Computed values

1. an In dangling bond (backed by two As and two O) with added Cl near the interface of Al2O3 on In-terminated InAs(001), 1.0 Å into the InAs from interface 1, the upper cation-terminated (001) face of InAs against Al2O3: r2SCAN (remark: one site in one model; shallow levels aren't counted; a lower structure may be missing; the passivant also bonds to other atoms; includes a wider rearrangement of the stack) stable charge across the gap of InAs 0.00 e